* cubic O8SnTe3 in Ia-3: r2SCAN meta-GGA electron Frohlich coupling 3.97, electron polaron binding 175 meV, electron polaron mass 2.2 m_e, hole Frohlich coupling 12.6, mean longitudinal polar phonon 42 meV
* monoclinic N10Si7Sr in Pc: r2SCAN meta-GGA electron Frohlich coupling 2.63, electron polaron binding 121 meV, electron polaron mass 0.79 m_e, hole Frohlich coupling 6.43, mean longitudinal polar phonon 44 meV